First-principles data

Formula & Space group & Theory & Remark & Energy of mixing from Sc3Hf3MnTe2 and Sc3Hf3MnSe2 in the P-62m structure [meV/atom] \\
\hline
MnHf$_3$Sc$_3$TeSe & P-6 & SCAN+rVV10 & doubtful: it includes the strain energy of another functional's geometry & -3.986 \\